Au3Ga2Y (C2/m), (100) slab, film thickness 15.2 Å / DFT-HSE06 (remark: doubtful: it includes the strain energy of another functional's geometry) / surface energy σ: 1.07 J/m2
F8Zn2Zr (C2/m), (110) slab, film thickness 11.2 Å / DFT-r2SCAN / surface energy σ: 0.86 J/m2